DFT results

Compound, Symmetry, System, Functional, Result
rhombohedral InBN2, R3m, under 2.5 GPa, optB88-vdW, hole mass (harmonic mean over directions) 0.336 m_e
Mg2GeSnO6, Cc, +0.5% biaxial strain in the (100) plane, r2SCAN+D3(BJ), hole mass (harmonic mean over directions) 4.737 m_e
tetragonal Na3HI2, P4/mmm, -, PBE+D3, hole mass (harmonic mean over directions) 1.401 m_e
orthorhombic Mg3ZnS3Se, Pmm2, -1% equibiaxial strain in (001), GLLB-SC, hole mass (harmonic mean over directions) 0.970 m_e
orthorhombic SrPbTi2O6, Amm2, "(001)-plane biaxial strain: -3%, cell clamped out of plane", DFT-PBE, hole mass (harmonic mean over directions) 0.625 m_e
empressite (AgTe), -, -1.2% equibiaxial strain in (001), DFT-PBE, "hole mass (harmonic mean over directions) 0.682 m_e; energy relative to the unstrained cell 1.413 meV/atom; mean in-plane stress, positive in tension -0.685 GPa"
defect chalcopyrite ZnGa2S4, I-4, -2% equibiaxial strain in (001), DFT-PBEsol, "hole mass (harmonic mean over directions) 0.397 m_e; energy relative to the unstrained cell 4.058 meV/atom; mean in-plane stress, positive in tension -1.510 GPa"
MgV2O6, C2/m, -, DFT-PBE, hole mass (harmonic mean over directions) 3.500 m_e